At the HSE06 level, GeIBr2 in C2/m, no. 12 shows a computed band gap of 2.9 eV. At the HSEsol level, ScLiCs2P2 in Ibam, no. 72 shows a computed band gap of 1.8 eV.